formula & space group & system & method & remark & result \\
\hline
cubic Ti$_{6}$GaSb & Pm$\bar{3}$ & species: O2 & r2SCAN & - & energy given off on taking up O2 12.40 eV per molecule; mass that the first step takes up as O2 1.3 % \\
orthorhombic Ag$_{3}$PSe$_{4}$ & Pmn2$_{1}$ & - & r2SCAN & - & energy given off on taking up O2 5.54 eV per molecule; mass that the first step takes up as O2 4.5 % \\
CaCd2P2 & P-3m1 & - & r2SCAN & - & energy given off on taking up O2 7.87 eV per molecule; mass that the first step takes up as O2 13.1 % \\
orthorhombic Rb$_{2}$PtTe$_{2}$ & Immm & - & r2SCAN+rVV10 & - & energy given off on taking up O2 4.00 eV per molecule; mass that the first step takes up as O2 6.2 % \\
cubic cobalt sulfoantimonide & P2$_{1}$3 & - & r2SCAN+rVV10 & the crystal is unstable & energy given off on taking up O2 4.65 eV per molecule \\
CdAsP & I212121 & - & r2SCAN & the crystal is unstable & energy given off on taking up O2 6.44 eV per molecule \\
orthorhombic IrSbS & Pca2$_{1}$ & - & r2SCAN+rVV10 & - & energy given off on taking up O2 3.78 eV per molecule; mass that the first step takes up as O2 9.2 % \\
CaSb2Te4 & R-3m & - & HSEsol & the crystal is unstable & energy given off on taking up O2 5.57 eV per molecule \\
chalcopyrite magnesium silicon arsenide & I$\bar{4}$2d & - & r2SCAN & - & energy given off on taking up O2 9.31 eV per molecule; mass that the first step takes up as O2 12.7 % \\
orthorhombic RbCuZrS$_{3}$ & Cmcm & - & r2SCANh & - & energy given off on taking up O2 5.25 eV per molecule; mass that the first step takes up as O2 9.5 % \\
monoclinic Cu$_{2}$HgSiSe$_{2}$S$_{2}$ & C2 & - & r2SCAN+rVV10 & the crystal is unstable & energy given off on taking up O2 9.15 eV per molecule \\